compound	space group	system	method	remark	result
c-BN	-	migration of the O$_{\mathrm{N}}$–V$_{\mathrm{N}}$ pair, path: the lowest for long-range travel, charge +2	HSE	the pair may not be bound; a rival form or path lies close; not checked against measurements	activation volume for migration (positive when the barrier increases with pressure) 5.3 Å3; lowest slope of migration energy vs. tensile biaxial strain in the (001) plane among hop orientations -399 meV/%; dE_m/dε for in-plane biaxial strain, (001) plane (ε > 0 in tension, max. over orientations) 48 meV/%; (∂E$_{m}$/∂ε)_min over orientations, uniaxial stress along [110], tension positive -224 meV/%; maximum strain derivative of the migration barrier over orientations, uniaxial stress along [110] (tensile strain positive) 159 meV/%
cubic Y2O3	Ia-3	Au migration by the interstitial mechanism, path: the lowest for long-range travel, charge -1	HSE	a rival form or path lies close; not checked against measurements	activation volume for migration (positive when the barrier increases with pressure) -3.1 Å3; lowest slope of migration energy vs. tensile biaxial strain in the (001) plane among hop orientations -31 meV/%; dE_m/dε for in-plane biaxial strain, (001) plane (ε > 0 in tension, max. over orientations) 144 meV/%; (∂E$_{m}$/∂ε)_min over orientations, uniaxial stress along [110], tension positive -65 meV/%; maximum strain derivative of the migration barrier over orientations, uniaxial stress along [110] (tensile strain positive) 88 meV/%
zinc-blende AlAs	F-43m	In migration by the vacancy mechanism, path: the lowest for long-range travel, on Al's site, paired with a vacancy of Al, charge -3	GGA-PBEsol	a rival form or path lies close; not checked against measurements	activation volume for migration (positive when the barrier increases with pressure) -1.1 Å3; lowest slope of migration energy vs. tensile biaxial strain in the (001) plane among hop orientations -44 meV/%; dE_m/dε for in-plane biaxial strain, (001) plane (ε > 0 in tension, max. over orientations) 75 meV/%; (∂E$_{m}$/∂ε)_min over orientations, uniaxial stress along [110], tension positive -23 meV/%; maximum strain derivative of the migration barrier over orientations, uniaxial stress along [110] (tensile strain positive) 53 meV/%
GaAs	-	Be$_{\mathrm{i}}$ migration, path: the lowest for long-range travel, charge +2	GGA-PBEsol	the same calculation in r2SCAN missed its lab check	activation volume for migration (positive when the barrier increases with pressure) -1.4 Å3; lowest slope of migration energy vs. tensile biaxial strain in the (001) plane among hop orientations -1 meV/%; dE_m/dε for in-plane biaxial strain, (001) plane (ε > 0 in tension, max. over orientations) 11 meV/%; (∂E$_{m}$/∂ε)_min over orientations, uniaxial stress along [110], tension positive -13 meV/%; maximum strain derivative of the migration barrier over orientations, uniaxial stress along [110] (tensile strain positive) 15 meV/%
quartz-type GeO$_{2}$	-	Fe$_{\mathrm{i}}$ migration, path: the lowest for long-range travel along one line, charge +2	GGA-PBEsol	a rival form or path lies close; not checked against measurements	activation volume for migration (positive when the barrier increases with pressure) 6.0 Å3
theta-Al$_{2}$O$_{3}$	-	migration of the Be$_{\mathrm{Al}}$–V$_{\mathrm{Al}}$ pair, path: the lowest for long-range travel along one line, charge -4	HSE	the pair may not be bound; a rival form or path lies close; not checked against measurements	activation volume for migration (positive when the barrier increases with pressure) 5.0 Å3; slope of migration energy vs. tensile biaxial strain in the (001) plane -259 meV/%; strain sensitivity of the diffusion (migration) barrier, ∂E$_{m}$/∂ε, uniaxial stress along [100], tension positive 56 meV/%
Pt	Fm-3m	Au migration by the vacancy mechanism, path: the lowest for long-range travel, on Pt's site, paired with a vacancy of Pt	GGA-PBEsol	a rival form or path lies close; this method missed its lab check	activation volume for migration (positive when the barrier increases with pressure) 2.5 Å3; lowest slope of migration energy vs. tensile biaxial strain in the (111) plane among hop orientations -57 meV/%; dE_m/dε for in-plane biaxial strain, (111) plane (ε > 0 in tension, max. over orientations) -12 meV/%; (∂E$_{m}$/∂ε)_min over orientations, uniaxial stress along [100], tension positive -101 meV/%; maximum strain derivative of the migration barrier over orientations, uniaxial stress along [100] (tensile strain positive) 50 meV/%